formula	case	method	remark	result
slab model of the tetragonal ZrO2 (112) surface (P42/nmc, free-standing, 8 cation layers)	clean surfaces, biaxial strain ε = -1.5%, indices of the 3.6 × 3.6 × 5.2 Å bulk cell	HSE06 on r2SCAN+rVV10 geometries	not checked against measurements	surface energy γ (mean of both faces, relative to the equally strained crystal) 1.54 J m⁻²; energy with respect to strain-free monoclinic bulk (P21/c) 538.5 meV per cation; bulk energy difference ΔE (equally strained parent crystal minus unstrained monoclinic P21/c) 106.5 meV per cation; absolute value of the vacuum-level discontinuity across the film 0.00 eV
a free-standing (111) film of 5 cation layers cut from monoclinic (P21/c) Hf0.5Zr0.5O2	Hf and Zr in alternate planes, with 4 × (O replaced by 2 F) on each face per 49 Å² cell	PBEsol on r2SCAN+rVV10 geometries	not checked against measurements	surface energy γ (mean of both faces, relative to the crystal and free HF and H2O at 0 K) -0.69 J m⁻²; energy with respect to the bulk monoclinic (P21/c) phase and isolated HF and H2O molecules at 0 K -209.9 meV per cation; E_sub per substitution of 2 F for one O on the pristine slab, using HF and producing H2O (negative when energetically favoured) -1.549 eV; absolute value of the vacuum-level discontinuity across the film 0.19 eV
free-standing (100) slab of polar orthorhombic (Pca21) HfO2 with 6 cation layers	polar axis along c, 1 HF adsorbed on each surface per 25 Å² cell	HSE06 on r2SCAN+rVV10 geometries	not checked against measurements	surface energy γ (mean of both faces, relative to the crystal and free HF at 0 K) 0.12 J m⁻²; ΔE vs. bulk m-phase (P21/c) and free HF at 0 K 103.6 meV per cation; parent-crystal ΔE vs. bulk monoclinic (P21/c) 72.4 meV per cation; integral adsorption energy per HF, starting from the uncovered film (negative for exothermic uptake) -2.217 eV